Calculated properties

## MnCdMgTe3 (P3m1)
r2SCAN+rVV10 results
V_zz(Mg): 0.038 ×10²¹ V/m²
(V_xx − V_yy)/V_zz at the Mg site: 0.35
absolute value of eQV_zz/h at the magnesium nucleus: 0.181 MHz
highest nuclear quadrupole resonance frequency of magnesium: 0.053 MHz
V_zz(Cd): -0.129 ×10²¹ V/m²
(V_xx − V_yy)/V_zz at the Cd site: 0.87

## MoHfRb2N4 (I-4)
r2SCAN + SOC results
valence-band spin splitting Δ_v: 0.00 meV
conduction-band spin splitting: 0.00 meV

## AgYOSe (P4/nmm)
r2SCAN results
stiffness coefficient c11: 164 GPa
stiffness coefficient c12: 63.4 GPa
stiffness coefficient c13: 50.8 GPa
stiffness coefficient c33: 112 GPa
stiffness coefficient c44: 25.9 GPa
stiffness coefficient c66: 59.8 GPa

## C15 Mn2Dy
r2SCAN results
ħω_p (intraband, unscreened): 1.44 eV
first (lowest) plasmon energy: 13.97 eV
plasmonic quality factor −ε_1/ε_2 at 633 nm: 0.17
solar absorptance α_s (opaque): 45 %
luminous transmittance of a 10 nm thick film: 31 %
mean interband ε″ (800–2500 nm): 36